Computed values

Calculations on CdBe2Se2S [Cc] with MS2 (remark: doubtful: it includes the strain energy of another functional's geometry) yield a ΔE_mix vs. Cc CdBe₂S₃ and Cc CdBe₂Se₃ of 5.495 meV per atom.